First-principles data

- rhombohedral GeBi2Se4 [#166], two-dimensional structure, 2L: HSE computed E_g 0.98 eV
- trigonal Cd3ZnS3Te [#156], (11-20) facet, slab thickness = 8.3 Å: HSE computed E_g 2.39 eV